DFT results

Crystal; Case; Method; Remark; Result
bixbyite-structure Y2O3(111) surface hydroxylated with 3.1 bridge-bonded OH per nm²; reaction O-H* + ZnEt2 → O-ZnEt* + C2H6 (first ligand exchange), A = 1.94 nm² per surface cell; r²SCAN+rVV10; -; length of the new Zn-O bond in the product 1.91 Å
hydroxylated wurtzite ZnO(0001) bearing 5.6 bridging OH groups per nm²; "reaction O-ZnCl* + H2O → O-Zn(OH)* + HCl (co-reactant's ligand exchange; following O-H* + ZnCl2 → O-ZnCl* + HCl; the grafted Zn is bonded to one O and one OH of the surface), in-plane supercell area of 1.08 nm²"; r²SCAN+rVV10; "other bonds change too; the polar slab has an unscreened field; the reference surface relaxed to a lower form; the surface rearranged as it relaxed"; "length of the new Zn-O bond in the product 1.95 Å; length of the new H-O bond in the product 0.97 Å"